[PBE0-D3(BJ)//ωB97X-D3(BJ)] gas-phase dissociation SnCl3(NEt2) → SnCl3 + NEt2 (remark: not checked against measurements): BDE at 0 K = 2.37 eV
[ωB97M-V//ωB97X-D3(BJ)] reaction SeHF(g) → SeH(g) + F(g) (remark: not checked against measurements): BDE at 0 K = 3.26 eV
[r²SCAN-D4//ωB97X-D3(BJ)] the gas-phase dissociation ZnMe(NMe2) → ZnMe + NMe2 (remark: not checked against measurements): BDE at 0 K = 2.75 eV
[CCSD(T)//ωB97X-D3(BJ)] gas-phase dissociation CF3CH=CF2 → CF2=CH + CF3, parent molecule: 1,1,3,3,3-pentafluoropropene (remark: not checked against measurements): BDE at 0 K = 4.78 eV
[PBE0-D3(BJ)//ωB97X-D3(BJ)] the gas-phase dissociation AlH2(NHtBu) → AlH2 + NHtBu (remark: not checked against measurements): BDE at 0 K = 4.15 eV
[B2GP-PLYP-D3(BJ)//ωB97X-D3(BJ)] gas-phase dissociation ZrCl(NMe2)2 → ZrCl(NMe2) + NMe2 (remark: not checked against measurements; a ground state's spin is unsure): BDE at 0 K = 4.14 eV
[r²SCAN-D4//ωB97X-D3(BJ)] gas-phase dissociation BEt2Cl → BEt2 + Cl (remark: not checked against measurements): BDE at 0 K = 5.24 eV
[B2GP-PLYP-D3(BJ)//ωB97X-D3(BJ)] gas-phase dissociation Hf(tBu)(OMe)3 → Hf(OMe)3 + tBu (remark: not checked against measurements): BDE at 0 K = 2.96 eV
[r²SCAN-D4//ωB97X-D3(BJ)] the gas-phase dissociation iPr → C3H6 + H, parent molecule: isopropyl radical (remark: not checked against measurements): BDE at 0 K = 1.76 eV
[r²SCAN-D4//ωB97X-D3(BJ)] removal of OH from gaseous ZrCl(OH)2 to leave ZrCl(OH) (remark: not checked against measurements; a ground state's spin is unsure): BDE at 0 K = 5.58 eV
[r²SCAN-D4//ωB97X-D3(BJ)] removal of NH3 from gaseous SiF(NH3) to leave SiF (remark: not checked against measurements): BDE at 0 K = 0.89 eV
[ωB97M-V//ωB97X-D3(BJ)] gas-phase dissociation tBuOH → OtBu + H, parent molecule: tert-butanol (remark: not checked against measurements): BDE at 0 K = 4.45 eV
[PBE0-D3(BJ)//ωB97X-D3(BJ)] reaction SnH3(g) → SnH2(g) + H(g) (remark: not checked against measurements): BDE at 0 K = 2.03 eV
[PBE0-D3(BJ)//ωB97X-D3(BJ)] the gas-phase dissociation CHFClI → CHFCl + I (remark: not checked against measurements): BDE at 0 K = 2.01 eV
[PBE0-D3(BJ)//ωB97X-D3(BJ)] gas-phase dissociation TaF4(OSiMe3) → TaF4 + OSiMe3 (remark: not checked against measurements): BDE at 0 K = 5.34 eV
[B2GP-PLYP-D3(BJ)//ωB97X-D3(BJ)] gas-phase dissociation GaMe(iBu) → Ga(iBu) + CH3 (remark: not checked against measurements): BDE at 0 K = 1.45 eV
[B2GP-PLYP-D3(BJ)//ωB97X-D3(BJ)] the gas-phase dissociation Ta(SiCl3)Cl4 → TaCl4 + SiCl3 (remark: not checked against measurements): BDE at 0 K = 2.20 eV
[CCSD(T)//ωB97X-D3(BJ)] the gas-phase dissociation BH2Me → BH2 + CH3 (remark: not checked against measurements): BDE at 0 K = 4.46 eV
[r²SCAN-D4//ωB97X-D3(BJ)] gas-phase dissociation IMe → C4H5N2 (SMILES C[N+]1=[C-][N]C=C1) + CH3, parent molecule: 1,3-dimethylimidazol-2-ylidene (remark: not checked against measurements): BDE at 0 K = 2.86 eV
[B2GP-PLYP-D3(BJ)//ωB97X-D3(BJ)] the gas-phase dissociation TiCpF2 → TiCpF + F (remark: not checked against measurements): BDE at 0 K = 6.13 eV
[B2GP-PLYP-D3(BJ)//ωB97X-D3(BJ)] reaction AsO2(g) → AsO(g) + O(g) (remark: not checked against measurements): BDE at 0 K = 3.57 eV
[B2GP-PLYP-D3(BJ)//ωB97X-D3(BJ)] reaction SiH2(NH2)(g) → SiH(NH2)(g) + H(g) (remark: not checked against measurements): BDE at 0 K = 2.17 eV
[CCSD(T)//ωB97X-D3(BJ)] the gas-phase dissociation XeF4 → XeF3 + F (remark: not checked against measurements): BDE at 0 K = 2.51 eV
[r²SCAN-D4//ωB97X-D3(BJ)] the gas-phase dissociation MnCl(CO)5 → Mn(CO)5 + Cl (remark: not checked against measurements): BDE at 0 K = 3.05 eV
[ωB97M-V//ωB97X-D3(BJ)] gas-phase dissociation Cu(acac) → Cu + acac, acac: acetylacetonato (remark: not checked against measurements): BDE at 0 K = 3.41 eV
[ωB97M-V//ωB97X-D3(BJ)] gas-phase dissociation InMe3(SMe2) → InMe2(SMe2) + CH3 (remark: not checked against measurements): BDE at 0 K = 2.84 eV
[PBE0-D3(BJ)//ωB97X-D3(BJ)] gas-phase dissociation InHEt2 → InHEt + C2H5 (remark: not checked against measurements): BDE at 0 K = 2.33 eV
[B2GP-PLYP-D3(BJ)//ωB97X-D3(BJ)] reaction C2F5CN(g) → CF3CFCN(g) + F(g), parent molecule: pentafluoropropionitrile (remark: not checked against measurements): BDE at 0 K = 4.49 eV
[B2GP-PLYP-D3(BJ)//ωB97X-D3(BJ)] reaction TeCl2(g) → TeCl(g) + Cl(g) (remark: not checked against measurements): BDE at 0 K = 2.46 eV
[ωB97M-V//ωB97X-D3(BJ)] gas-phase dissociation ZnH(SiMe3) → ZnH + SiMe3 (remark: not checked against measurements): BDE at 0 K = 2.93 eV
[CCSD(T)//ωB97X-D3(BJ)] the gas-phase dissociation GaCl(OH)2 → Ga(OH)2 + Cl (remark: not checked against measurements): BDE at 0 K = 4.32 eV
[ωB97M-V//ωB97X-D3(BJ)] the gas-phase dissociation SeO2Br → SeOBr + O (remark: not checked against measurements): BDE at 0 K = 2.35 eV